First-principles data

BaSrTi$_2$O$_6$ (Pmm2) was studied in SCAN, where its mean electron effective mass equals 0.70 electron masses.
Within r²SCAN+D3(BJ), calcite LuBO$_3$ (R$\bar{3}$c) is found to have a mean electron effective mass of 0.47 electron masses.
Mg$_3$ZnSe$_4$ (P4/mmm) was studied in PBE+D3, where its mean electron effective mass equals 0.24 electron masses.
Pb$_2$TiHfO$_6$ (P4/mmm) (under 8 GPa pressure) was studied in LDA+U (remark: doubtful), where its mean electron effective mass equals 0.77 electron masses.
Within revPBE, Ga6P5As (P-4m2) (+1% uniaxial strain along [100], other dimensions held) (remark: doubtful) is found to have a mean electron effective mass of 0.32 electron masses.
In$_2$Ga$_3$AlAs$_6$ (P1) was studied in DFT (r2SCAN), where its mean electron effective mass equals 0.05 electron masses.
SnCO$_4$ (I$\bar{4}$) was studied in revPBE, where its mean electron effective mass equals 0.68 electron masses.
Sc$_2$InAl$_3$N$_6$ (Cm) ((001) biaxial strain, ε = -3%) was studied in DFT (r2SCAN), where its mean electron effective mass equals 0.58 electron masses.
GeSi$_2$ (Cm) (under 2 GPa pressure) was studied in GFN1-xTB (tight binding) (remark: doubtful: the gap is so narrow that the bands may be inverted), where its mean electron effective mass equals 0.30 electron masses.
Within DFT (PBE), Li2TaNbO6 (R3) (+1.5% biaxial strain in the (0001) plane) (remark: doubtful) is found to have a mean electron effective mass of 1.42 electron masses.
Within GLLB-SC, ZnInAlO$_4$ (Imma) is found to have a mean electron effective mass of 0.32 electron masses.
Within DFT (PBEsol), Zr$_3$Si$_3$N$_8$ (R3) is found to have a mean electron effective mass of 1.05 electron masses.
YScInN3 (I4mm) (-2% biaxial strain in the (100) plane) was studied in DFT (PBEsol) (remark: doubtful), where its mean electron effective mass equals 0.27 electron masses.
Within DFT (PBEsol), a 2D sheet of ZrSnS$_4$ (both in-plane lattice constants changed by +0.5%) (remark: doubtful: the gap is so narrow that the bands may be inverted) is found to have a mean electron effective mass of 0.38 electron masses.
Sr$_3$HfTi$_2$O$_9$ (Cmmm) ((001) biaxial strain, ε = +2%) was studied in mBJ, where its mean electron effective mass equals 1.02 electron masses.
Within GLLB-SC, Ta$_3$VO$_{10}$ (Pm) (under 20 GPa pressure) (remark: doubtful) is found to have a mean electron effective mass of 2.79 electron masses.
Ge$_3$SiO$_8$ (C2) ((010) biaxial strain, ε = -0.8%) was studied in DFT (r2SCAN), where its mean electron effective mass equals 0.51 electron masses.
In$_2$GaAlO$_6$ (Cm) (-1% strain applied along the [010] axis) was studied in DFT (PBEsol), where its mean electron effective mass equals 0.22 electron masses.
SrMg2SnH8 (P-3m1) was studied in DFT (LDA), where its mean electron effective mass equals 0.29 electron masses.
InGaSTe (Pmn2$_1$) (+1.5% strain applied along the [100] axis) was studied in DFT (PBEsol), where its mean electron effective mass equals 0.23 electron masses.
Sr$_2$HfPbO$_6$ (Fm$\bar{3}$m) was studied in DFT (PBE), where its mean electron effective mass equals 0.31 electron masses.
Within DFT (LDA), TiSiC2 (P3m1) is found to have a mean electron effective mass of 0.86 electron masses.
Ga2AlSb3 (P3m1) was studied in DFT (LDA) (remark: doubtful: the gap is so narrow that the bands may be inverted), where its mean electron effective mass equals 0.11 electron masses.
W3MoS8 (Imm2) (+1% biaxial strain in the (010) plane) was studied in DFT (PBE) (remark: doubtful), where its mean electron effective mass equals 0.59 electron masses.
LiLa$_2$FeO$_6$ (R$\bar{3}$) was studied in DFT (r2SCAN), where its mean electron effective mass equals 1.49 electron masses.
BaSnZr$_2$O$_6$ (Pmm2) was studied in DFT (r2SCAN), where its mean electron effective mass equals 0.85 electron masses.
Within DFT (PBEsol), Rb$_5$AgTe$_3$ (P$\bar{6}$2m) (under 2 GPa pressure) is found to have a mean electron effective mass of 0.23 electron masses.
Mo$_2$SeTe$_3$ (P$\bar{6}$m2) ((0001) biaxial strain, ε = -2%) was studied in DFT (LDA) (remark: doubtful: the gap is so narrow that the bands may be inverted), where its mean electron effective mass equals 0.59 electron masses.
ScYAl$_2$O$_6$ (P4/mmm) was studied in DFT (r2SCAN), where its mean electron effective mass equals 0.74 electron masses.
Zr$_3$GeO$_8$ (Amm2) (lattice fixed to that of Zr$_3$HfO$_8$) was studied in DFT (PBEsol), where its mean electron effective mass equals 0.68 electron masses.
Within DFT (PBE), Sc2ZrSiO7 (Cmc21) is found to have a mean electron effective mass of 3.50 electron masses.
pyrite-type MgTe$_2$ (+3% equibiaxial strain in (111), other strain components zero) was studied in DFT (r2SCAN) (remark: doubtful), where its mean electron effective mass equals 0.65 electron masses.